{"formula": "Ca2 O6 Sc1 Ta1", "sg": "Fm3̄m", "xc": "BEEF-vdW", "formation energy [eV/atom]": -3.17}
{"formula": "Hf1 K1 S2", "sg": "R3̄m", "xc": "RPA@r2SCAN", "formation energy [eV/atom]": -1.70}
{"formula": "Mo5 Ti3", "sg": "P4/mmm", "xc": "GGA-PBEsol", "formation energy [eV/atom]": -0.14}
{"formula": "Hf2 Ni1 Si4 Ti1", "sg": "Pmm2", "xc": "MS-PBEl", "remark": "doubtful: it includes the strain energy of another functional's geometry", "formation energy [eV/atom]": -0.38}
{"formula": "Fe2 Ni2 Pt3", "sg": "C2/m", "xc": "r²SCAN", "formation energy [eV/atom]": -0.19}
{"formula": "Cr8 Nb1", "sg": "I4/mmm", "xc": "r²SCAN", "formation energy [eV/atom]": 0.31}
{"formula": "Cd1 Cl6 In1 Ti1", "sg": "P312", "xc": "r²SCAN", "formation energy [eV/atom]": -1.50}
{"formula": "Ba2 O1 Sn2 Y2", "sg": "I4/mmm", "xc": "WC", "remark": "doubtful: it includes the strain energy of another functional's geometry", "formation energy [eV/atom]": -1.46}